CrMoPt2Ni12 (space group Cmmm) (+1.5% shear strain between [001] and [010]) was studied in r²SCAN (remark: doubtful: the run may have ended in a false, metastable or unconverged electronic or spin state), where its magnetic moment equals 0.41 μB per atom.

Within GGA-PBEsol, Cd2NiC10N4O8H14Cl4 (space group P-1) is found to have a magnetic moment of 0.05 μB per atom.

Within r²SCAN, LaCoGe (space group P4/nmm) (remark: doubtful: it relaxed to a cell whose proportions differ from the given one's by over 8%) is found to have a magnetic moment of 0.47 μB per atom.

Mg2GdAg (space group I4/mmm) (at 3 GPa) was studied in PBEsol+U+SOC, where its magnetic moment equals 0.00 μB per atom.

CrHf4C2N3 (space group I4mm, tetragonal) (using the Ti4CrC2N3 cell parameters) was studied in GGA-PBEsol, where its magnetic moment equals 0.08 μB per atom.

InZnCo2Ir2Hf2 (space group P-4m2, tetragonal) was studied in WC, where its magnetic moment equals 0.14 μB per atom.

Within MVS, HgMn3Se3Te (space group P3m1) (spins alternating (11-20) planes) is found to have a magnetic moment of 0.00 μB per atom.

Ir2PdPtFe6 (space group P4mm, tetragonal) was studied in HSE (remark: not the ground state; doubtful: it relaxed to a cell whose proportions differ from the given one's by over 8%), where its magnetic moment equals 2.22 μB per atom.